## α-LiAlO2 (R-3m)
r²SCAN results
formation energy from the elements: -3.0 eV per atom
measured: LiAlO2 (γ, P41212): formation enthalpy -1188.7 kJ/mol (298.15 K, solution calorimetry)

## AlBH4 (F-43m)
r²SCAN+rVV10 results
formation energy from the elements: 0.3 eV per atom

## Ti17TaIr18 (P4/mmm)
r²SCAN results
formation energy from the elements: -0.9 eV per atom

## CsLa₂Ni₄As₄O₂ (I4/mmm, No. 139)
r²SCAN results
formation energy from the elements: -1.4 eV per atom

## NaLa3Zn4Sn4 (P-6m2)
PBEsol results
formation energy from the elements: -0.5 eV per atom

## 9R-Si
r²SCAN results
formation energy from the elements: 0.0 eV per atom

## Bi2Cu4Sc3O6 (P-3m1)
r²SCAN results
formation energy from the elements: -2.0 eV per atom

## Ba₄Mo₃O₁₂(AsO₄) (C2, No. 5)
r²SCAN results
formation energy from the elements: -2.5 eV per atom

## ordered Ba₀.₂₅Sr₀.₇₅B₂S₄ (P222, No. 16)
r²SCAN results
formation energy from the elements: -1.1 eV per atom

## GaNb7O12 (P1)
r²SCAN results
formation energy from the elements: -2.4 eV per atom

## CaCdHf₂O₆ (P2₁/m, No. 11)
r²SCAN results
formation energy from the elements: -3.2 eV per atom

## CsK₂Pd₄Sn₂ (Fmm2, No. 42)
r²SCAN+rVV10 results
formation energy from the elements: -0.3 eV per atom

## Cd2SF2 (P-3m1)
r²SCAN+rVV10 results
formation energy from the elements: -1.8 eV per atom

## CsSbSe₃ (Immm, No. 71)
r²SCAN+rVV10 results
formation energy from the elements: -0.6 eV per atom

## Sr₂Pd₂Pt (Immm, No. 71)
r²SCAN results
formation energy from the elements: -0.7 eV per atom

## Pr₃ErO₆ (R3̄, No. 148)
r²SCAN results
formation energy from the elements: -3.7 eV per atom

## OsGa2 (Fddd)
HSE06 results
formation energy from the elements: -0.3 eV per atom

## Fe₅Sn₃ (P6₃/mcm, No. 193)
r²SCAN results
formation energy from the elements: 0.3 eV per atom

## Ca₃Ga₂N₄ (I4₁/acd, No. 142)
r²SCAN results
formation energy from the elements: -0.9 eV per atom

## Mo₂Mn₆Si₂B₃ (Pmmn, No. 59)
r²SCAN results
formation energy from the elements: -0.3 eV per atom

## FeIn₂CrO₆ (R3, No. 146)
HSE06 results
formation energy from the elements: -1.8 eV per atom

## In₁₄N₉ (I4̄m2, No. 119)
r²SCAN+rVV10 results
formation energy from the elements: -0.1 eV per atom

## Ta₅Mo₅S₂ (Immm, No. 71)
r²SCAN+rVV10 results
formation energy from the elements: -0.3 eV per atom

## Nb₂WRe₅N₁₂ (Amm2, No. 38)
r²SCAN results
formation energy from the elements: -0.4 eV per atom

## Ti₄Au₄N₃ (P6̄m2, No. 187)
r²SCAN results
formation energy from the elements: -1.2 eV per atom

## CaCu₂O₄ (P4₂/mmc, No. 131)
r²SCAN results
formation energy from the elements: -1.4 eV per atom

## ScIn₃P₄ (P6₃mc, No. 186)
r²SCAN+rVV10 results
formation energy from the elements: -0.5 eV per atom

## Sr₅V₃O₁₃ (P6₃/m, No. 176)
r²SCAN results
formation energy from the elements: -3.0 eV per atom

## CsBa₂W₂ReO₁₂ (P1̄, No. 2)
r²SCAN results
formation energy from the elements: -2.6 eV per atom

## LiSiSe₂ (P1̄, No. 2)
r²SCAN results
formation energy from the elements: -0.9 eV per atom

## Cr₂TiN₂H (P3̄m1, No. 164)
PBEsol results
formation energy from the elements: -0.9 eV per atom

## FeScTe (F4̄3m, No. 216)
r²SCAN results
formation energy from the elements: -0.4 eV per atom